First-principles data

initially uncovered monoclinic-phase HfO₂ (1̄11) facet following adsorption of 5.3 HBr per square nanometre, 1.31 nm² cell by r2SCAN+rVV10 (remark: a rebuilt layer, which a real surface needn't reach; from a provisional projection) => mean Br-Hf ICOHP (added Br bonded to 1 Hf) -3.31 eV, mean Br-Hf bond order ICOBI (added Br bonded to 1 Hf) 0.58